1. monoclinic Mo3TiS4Se4 in Pm, monoclinic: GFN1-xTB (tight binding) (remark: doubtful: it relaxed to a cell whose proportions differ from the given one's by over 8%) N(E) within ~0.4 eV of E_F 0.404 states/eV per atom
2. trigonal Al2Hf8C3N3 in P-3m1, trigonal: DFT-PBEsol N(E) within ~0.4 eV of E_F 0.335 states/eV per atom